{"formula": "scheelite-type zirconium orthosilicate", "case": "Sb at the Zr position, sublattice concentration 1/4", "xc": "LMBJ", "net spin magnetisation per cell [Bohr magnetons]": 1, "largest local magnetic moment (spin contribution) [Bohr magnetons]": 0.344}
{"formula": "Br5 Cs2 Tl3", "sg": "C2/m, monoclinic", "xc": "GGA-PBEsol", "electron band mass [m_0]": 0.79}
{"formula": "Cd1 Mg1 P4 Si2", "sg": "I-4, tetragonal", "case": "Hg at the Cd position, sublattice concentration 1/4", "xc": "HLE16", "calculated widest band gap in the vicinity of the Fermi level [eV]": 2.184, "calculated ε(lowest unoccupied) − ε(highest occupied) [eV]": 2.184}
{"formula": "C1 Si8 Sn1", "sg": "Cm, monoclinic", "xc": "r2SCAN meta-GGA", "shortest interatomic distance [Å]": 1.914}
{"formula": "Cu2 Fe3 Ni3", "sg": "Cmmm, orthorhombic", "xc": "EAM (force field)", "Debye temperature Θ_D from the average sound velocity [K]": 375.0}
{"formula": "Ir1 O4 Ru1", "sg": "I41md, tetragonal", "case": "neutral H interstitial, 24 atoms/cell", "xc": "HISS", "electronic DOS in a window of about ±0.4 eV centered on the Fermi energy [states/eV per atom]": 0.266}
{"formula": "Br2 Ca3 Cu2 O4", "sg": "I4/mmm, tetragonal", "case": "nanosheet, 2-layer-thick film", "xc": "r2SCAN+D3(BJ)", "average nearest-neighbor distance ⟨d_NN⟩ [Å]": 2.260, "z_max − z_min of the atomic positions [Å]": 20.77, "average spacing between adjacent layers [Å]": 11.70}
{"formula": "Br2 Pt1 Se2", "case": "nanosheet", "xc": "TASK", "ionisation energy [eV]": 6.31}
{"formula": "Au1 Sn1(001)", "sg": "Pnma, orthorhombic", "case": "11.1 Å thin film", "observed": "bulk Au1 Sn1 (B8_1, P63/mmc): band gap 0 eV (a metal, no gap)", "xc": "HSE06 hybrid DFT", "calculated bandgap [eV]": 0.00}
{"formula": "Ag2 Ge1 Hg1 Se4(100)", "sg": "I-42m, tetragonal", "case": "14.7 Å thin film", "xc": "r2SCAN+D3(BJ)", "ionisation energy [eV]": 6.05}
{"formula": "Nb1 Ta1 W6", "sg": "P4/mmm, tetragonal", "case": "neutral Nb on the Ta site, 32-atom host supercell, chemical potentials taken from the elemental phases", "xc": "PET-OMat-S (machine-learned potential)", "formation energy E_f [eV]": 0.12}
{"formula": "Cu2 La1 O2 Te2 Y1", "sg": "P4mm, tetragonal", "case": "Br at the Te position (site 1 of 2), sublattice concentration 1/8", "xc": "r2SCAN+D3(BJ)", "calculated widest band gap in the vicinity of the Fermi level [eV]": 1.005, "calculated ε(lowest unoccupied) − ε(highest occupied) [eV]": 0.000}